Simulation summary

## (0 1 0)-oriented Al2Ga3AsSb4 surface in Cm, No. 8, film thickness 6.4 Å
DFT (PBEsol) results
surface energy γ: 0.63 J/m²